Computed values

[PBE0-D3(BJ)] gaseous TaCpCl4: shortest Ta–C bond distance between the central atom and a ligand = 2.403 Å, upper end of the range of central Ta to ligand C distances = 2.422 Å, R(Ta-Cl), central atom-ligand = 2.348 Å, IAO partial charge of the central Ta atom = 1.33 e, Bader charge of the central Ta atom = 2.49 e